| Compound | Space group | Functional | Remark | Result |
|---|---|---|---|---|
| monoclinic C6H15NO4 | C2 | r²SCAN+rVV10 shifted to the HSE06 gap | - | threshold energy for direct absorption of 1 per micrometer 6.56 eV; computed blueshift of the absorption onset from the bandgap 0.17 eV; threshold energy for direct absorption of 10 per micrometer 7.74 eV; coefficient of direct absorption for 589 nm light 0.00 per μm; limiting efficiency of a 0.5-micrometre-thick solar cell based on the direct absorption spectrum 0.0 % |
| orthorhombic AlTh | Cmcm | r²SCAN | - | volume dependence of the magnetic moment, ∂ln m/∂ln V 1.12; modulus of hydrostatic compression 73.4 GPa |
| trigonal CGaMoTa | P-3m1 | r²SCAN | - | mean interband ε″ (800–2500 nm) 32 |
| tetragonal CaIr2SiTi | I-4m2 | r²SCAN | metallic, and in good metals electrons carry most of the heat | Pugh ratio (K/G) 3.87; longitudinal speed of sound 4.61 km s⁻¹; transverse sound velocity 2.02 km s⁻¹; mean acoustic wave velocity 2.28 km s⁻¹; Debye temperature TD 260 K; κ_min 0.70 W/(m·K) |
| trigonal O6SbYZr | P-31c | r²SCAN | - | formation energy per atom -2.92 eV per atom |
| monoclinic C14H19NO2 | P2_1 | r²SCAN+rVV10 shifted to the HSE06 gap | - | threshold energy for direct absorption of 1 per micrometer 4.54 eV; computed blueshift of the absorption onset from the bandgap 0.04 eV; threshold energy for direct absorption of 10 per micrometer 4.81 eV; coefficient of direct absorption for 589 nm light 0.00 per μm; limiting efficiency of a 0.5-micrometre-thick solar cell based on the direct absorption spectrum 0.0 % |
| triclinic N2NbOY | P1 | r²SCAN | - | hole effective mass at 2° from the a axis 0.89 m₀; c-axis hole mass mh,c 1.6 m₀; effective mass of holes at 2° to the ac-plane normal 9.7 m₀ |
| tetragonal H8N2O8P2V | P4bm | r²SCAN+U+rVV10 | - | largest spin magnetic moment in an atom-centered sphere 0.71 μ_B; mean spin-splitting energy over the uppermost 1 eV of the occupied bands 0.000 eV; mean spin splitting ⟨ΔEs⟩ of the empty bands (lowest 1 eV) 0.001 eV; ΔE (lowest non-altermagnetic order minus lowest altermagnetic order) 0.0 meV per magnetic atom |
| rhombohedral AsBeCaH | R-3m | r²SCAN shifted to the HSE06 gap | - | computed blueshift of the absorption onset from the bandgap 1.41 eV; threshold energy for direct absorption of 10 per micrometer 3.17 eV; coefficient of direct absorption for 589 nm light 0.00 per μm; limiting efficiency of a 0.5-micrometre-thick solar cell based on the direct absorption spectrum 2.8 % |
| tetragonal Mg2PdSn | P4/mmm | r²SCAN | - | bulk modulus 65 GPa |
| MgAl6O10 | Cm | r²SCAN | - | second-order elastic constant C44 93.6 GPa; second-order elastic constant C55 86.4 GPa; second-order elastic constant C66 134 GPa; second-order elastic constant C15 34.6 GPa; second-order elastic constant C25 -37.8 GPa; second-order elastic constant C35 -5.9 GPa |
| triclinic CoO6RhSr | P1 | r²SCAN+U | - | magnetization M 0.00 μB/atom |